crystal; case; theory; remark; core-level N 1s binding-energy shift (relative to N bonded to 2 C in gaseous imidazole) [eV]
dried amorphous SiO2, with strained, exposed Si and 1.4 free OH per nm²; N atom (bonded to 2 C, and to Si of the surface) of intact adsorbed imidazole, coverage 0.69 per nm²; PBEsol ΔSCF on r²SCAN+rVV10 geometries; "not checked against measurements; one small patch, and a learned potential made the glass; the surface is metastable, as it has a lower form"; 2.62